WSi2 (space group I4/mmm), C11b, [1-11](110) shear, all other σ_ij = 0
functional: r2SCAN
interatomic distance of the most elongated W-Si neighbor pair at 0% applied shear strain: 2.610 Å
interatomic distance of the most elongated W-Si neighbor pair at 1.4% applied shear strain: 2.622 Å
interatomic distance of the most elongated W-Si neighbor pair at 3.5% applied shear strain: 2.641 Å
interatomic distance of the most elongated W-Si neighbor pair at 7% applied shear strain: 2.677 Å
interatomic distance of the most elongated W-Si neighbor pair at 10.5% applied shear strain: 2.720 Å
interatomic distance of the most elongated W-Si neighbor pair at 14% applied shear strain: 2.769 Å